DFT results

Within r2SCAN, a Be-for-Si substitution (Be_Si) in 3C-silicon carbide (net charge -2 e) is found to have a separation between the beryllium atom and each of its 4 nearest carbon atoms of 1.90 Å and a Be–C stretching force constant for the 4 nearest C neighbors of 2.4 eV/Å².